Computed values

With r2SCAN molecular dynamics, we obtain for a recoiling Si atom in Si (space group Fd-3m) (bonded to 4 Si, 144-atom cell at 0 K, kicked about 3° off [211], 22° from pointing at a bonded neighbour, on a line that passes 0.9 Å from the Si atom 2.2 Å ahead, one trajectory after a recoil of 15.7 eV) a time of maximum E$_{pot}$ of 103.0 fs, a PKA displacement at the potential energy maximum of 2.76 angstrom and a shortest Si-Si interatomic distance in the supercell during the trajectory of 1.68 angstrom.
Calculations on a recoiling O atom in Si2N2O (sinoite structure, axes c < b < a, bonded to 2 Si, 200-atom cell at 0 K, kicked about 3° off the line of one of its bonds, away from that neighbour, 29° from pointing at a bonded neighbour, 99° from the c axis, on a line that passes 0.5 Å from the N atom 2.7 Å ahead, one trajectory after a recoil of 20.6 eV) with r2SCAN molecular dynamics yield a time of maximum E$_{pot}$ of 75.1 fs, a PKA displacement at the potential energy maximum of 2.84 angstrom, a shortest N-N interatomic distance in the supercell during the trajectory of 2.58 angstrom, a d$_{min}$(N–O) reached in the cell of 1.89 angstrom, a d$_{min}$(N–Si) reached in the cell of 1.49 angstrom and a shortest O-O interatomic distance in the supercell during the trajectory of 1.90 angstrom.